We ran r2SCAN on CaPt2Ge [Cmcm] and found that its calcium 3d density of states at the Fermi energy per eV per calcium atom is 0.31, its platinum 5d density of states at the Fermi energy per eV per platinum atom is 0.24, its germanium 4s density of states at the Fermi energy per eV per germanium atom is 0.069 and its germanium 4p density of states at the Fermi energy per eV per germanium atom is 0.47.
When SnSc<sub>3</sub> [Pmmn] is calculated with r2SCAN, the net magnetization is 0.00 μ_B/atom.